SrNbSb2 in R-3m | BLYP | density of electronic states g(E) within roughly 0.2 eV on either side of the Fermi level 0.736 states/eV per atom | average Fermi velocity 2.857 10⁵ m/s
Cd₂SnGeP₄ in Ama2, No. 40, in the unit cell of Cd₂SnGeAs₄ | PBEsol | calculated Eg 0.0 eV
Rb₄Al₅In in Imm2, No. 44, (001)-plane biaxial strain: +1% | PBEsol | cell volume per atom 33 A^3/atom
SrPb₂Te₃ in P3̄m1, No. 164, in the unit cell of SrSn₂Te₃ | PBEsol | harmonic mean of the directional hole effective masses 0.199 m_e | G_VRH 25.56 GPa | aggregate Young's modulus Y (VRH) 65.51 GPa | second-order elastic constant C11 82.11 GPa | second-order elastic constant C12 24.51 GPa